Calculated properties

Within r2SCAN, the Hf_Si–H_i center in low quartz (SiO2) (net spin moment: 1 μB for charge 0, 0 μB for charge -1, metastable defect configuration for charge 0) (remark: one charge is never the lowest (negative U); this method missed its lab check) is found to have a (0/1-) defect level above the top of the valence band of 3.15 eV and a (0/1-) defect level below the bottom of the conduction band of 3.46 eV.